DFT results

LaCuS2 (P21/c) by DFT (r2SCAN) → calculated max. energy gap near EF 1.535 eV, calculated ε(lowest unoccupied) − ε(highest occupied) 1.535 eV
Cu3AgO4 (Pmmm) by HISS (remark: doubtful: a missing or small moment may come from starting with too little spin, or none) → calculated band gap Eg 0.0 eV